Formula; Space group; Case; Method; Remark; Result
Sc3InAl2N6; Pmmm, orthorhombic; tin replacing aluminum (Sn_Al), site fraction 1/8; MACE-MPA-0 (machine-learned potential); -; substitution energy 2.79 eV
1T-PtTe2; -; indium replacing platinum (In_Pt), site fraction 1/9; LDA; -; density of electronic states g(E) within roughly 0.4 eV on either side of the Fermi level 0.415 states/eV per atom
Li8TeSe3O16; P2, monoclinic; neutral vacant lithium site (Va_Li) (site 3 of 5), 28-atom simulation cell; LDA; doubtful: the cell, or its vacuum, may be too small for this result; "calculated largest Eg near the Fermi energy 1.567 eV; calculated HOMO-LUMO gap 0.587 eV"
CdZrF6 (001); Fm-3m, cubic; 12.7 Å thin film; HSEsol; -; electron affinity (EA) 3.64 eV